Calculated properties

- monoclinic Al₂In₂S₅O [C2], -1% uniaxial deformation along [100]: GGA-PBE mean electron effective mass 0.15 m_e